Simulation summary

With DFT-r2SCAN, we obtain for Ba2RhAu in #11 a C11 of 47.4 GPa, a C12 of 27.5 GPa, a C13 of 22.5 GPa, a C22 of 49.3 GPa, a C23 of 24.2 GPa and a C33 of 55.5 GPa.
With DFT-r2SCAN, we obtain for CrRuAs in P-62m a C11 of 306 GPa, a C12 of 123 GPa, a C13 of 120 GPa, a C33 of 249 GPa and a C44 of 85.4 GPa.